Simulation summary

| compound | space group | system | expt. | theory | remark | result |
|---|---|---|---|---|---|---|
| SrCrO2 | P4/mmm | on the lattice of SrCuO2 | - | PBEsol | - | v_L (polycrystal) 6.347 km s⁻¹; shear sound speed (polycrystalline) 3.620 km s⁻¹; Debye temperature Θ_D from the average sound velocity 508.8 K |
| rhombohedral CoAgSn6 | R-3 | - | - | HSE06 | - | incompressibility 60 GPa |
| B2 TiRu | - | +1.5% axial strain along [111] at fixed cross-section | - | HSE06 | doubtful: the run may have ended in a false, metastable or unconverged electronic or spin state | electronic density of states near the Fermi level (within about 0.2 eV) 0.146 states/eV per atom |
| Ca3C | Cmme | - | - | HISS | - | electronic density of states near the Fermi level (within about 0.2 eV) 0.597 states/eV per atom |
| tetragonal Fe3CoNi12 | P4/mmm | - | - | MEAM (force field) | - | incompressibility 187 GPa |
| RbCsSc2S4 | P-6m2 | - | - | DD-RSH-CAM | - | computed band gap 3.28 eV |
| rhombohedral SnGeSeTe | R-3m | R-3m configuration, 38% heteroatomic pairs | - | r2SCAN | - | relative energy vs. the R-3m ordering with 25% heteroatomic pairs 0.019 meV atom⁻¹ |
| orthorhombic TiSiGe | Amm2 | -0.75% (010) biaxial strain | - | CHGNet 0.3.0 (machine-learned potential) | - | volume 15.1 Å³ per atom |
| vacancy-ordered double perovskite Rb2SeBr6 | Fm-3m | at 4 GPa | - | PBEsol+D3 | - | computed smallest valence-to-conduction band gap at the same k-point 1.757 eV |
| monoclinic As4Se2S3 | C2/c | -3.6% uniaxial strain parallel to [100] | - | r2SCAN+rVV10 | doubtful | absorption index k at 589 nm 0.930 |
| rhombohedral IrAsF6 | R-3 | - | - | PBEsol | - | wavenumber of the lowest-lying optical phonon at the Brillouin zone centre (negative if imaginary) 125.8 1/cm; orientationally averaged electronic relative permittivity ε_r,∞ 4.515; long-wavelength index of refraction (isotropic average) 2.125 |
| tetragonal ZrNbSi2Bi2 | P4mm | +2.4% uniaxial strain parallel to [001] | - | mBEEF | - | electronic density of states near the Fermi level (within about 0.2 eV) 0.289 states/eV per atom; strain energy per atom 4.486 meV atom⁻¹; applied uniaxial stress (σ > 0 for tension) 3.078 GPa |
| Zn2SeTe | P-4m2 | - | ZnSe0.5Te0.5 (alloy, F-43m): band gap = 2.12 eV | PBEsol | - | computed smallest valence-to-conduction band gap at the same k-point 0.910 eV |
| monoclinic Al5N3As2 | C2 | - | - | r2SCAN+D3(BJ)-ATM+SOC | - | average electron effective mass 0.30 m₀ |
| orthorhombic ordered Sn0.25Ge0.75Te | Pmmm | - | - | MS2 | - | computed band gap 0.00 eV |
| hexagonal Hf4InC2As | P-6m2 | - | - | PBEsol | - | electronic density of states near the Fermi level (within about 0.2 eV) 0.401 states/eV per atom |